DFT results

r2SCAN run on (10-12) Ga1 Pt1 Ti1 surface (No. 194), top layer PtGa, then 2 Ti finished: m_loc of the uppermost Ti sites = 0.65 μ_B